DFT results

BaZnSi3O8 (space group P-1)
functional: DFT-r2SCAN
stiffness coefficient c44: 39.7 GPa
stiffness coefficient c55: 21.8 GPa
stiffness coefficient c66: 25.9 GPa
stiffness coefficient c14: 0.4 GPa
stiffness coefficient c15: 11.5 GPa
stiffness coefficient c16: -14.3 GPa